Computed values

ScRhPtSn intermetallic in I-4m2, +1.5% biaxial strain in the (110) plane / MVS / density of states within about 0.2 eV of the Fermi energy: 0.363 states/eV per atom / mean carrier speed at the Fermi energy: 3.107 10⁵ m/s
Mg3Y3PtAuAl in P-6 / GGA-PBEsol (remark: doubtful) / density of states within about 0.2 eV of the Fermi energy: 0.820 states/eV per atom
SrZn4Sb4 (strontium zinc antimonide) in I4/m / HSE / density of states within about 0.2 eV of the Fermi energy: 0.380 states/eV per atom
ZrTiPd2Cu2Al2 in P-4m2, +2.25% uniaxial strain along [001], other dimensions held / TPSS / density of states within about 0.2 eV of the Fermi energy: 0.470 states/eV per atom